DFT results

1. Li₂ReO₃ [R-3c, #167], neutral Li-on-Re antisite, 48-atom cell: HSE06 (remark: doubtful: the run may have ended in a false, metastable or unconverged electronic or spin state) average DOS within approximately ±0.4 eV of the Fermi level 0.006 states/eV per atom, total magnetic moment per cell 10 μ_B
2. MgLaSi₂(110) surface [I4₁/amd, #141], 4.5 Å film: HSE06 theoretical band gap 0.00 eV
3. Mn2Ga2Si [P-3m1], (10-10) surface, 10.4 Å film: r2SCAN magnetic moment per atom 1.09 μB/atom
4. CaF2-type NiSi₂, Zr at the Ni position, 1 in 8: r²SCAN+rVV10 energy of substitution 3.00 eV
5. CsMgKTe₂ [C2/m, #12]: EV93 conduction-band effective mass 0.31 m_e
6. LaInOSe₂(110) surface [Aem2, #39], 7.9 Å film: HSE06 theoretical lowest direct bandgap 2.340 eV
7. CsLaTe₂(11-20) surface [R3m, #160], 4.7 Å film: r2SCAN specific surface energy 0.33 J m⁻²
8. NbPt₂ [I4/mmm, #139]: HISS theoretical band gap 0.00 eV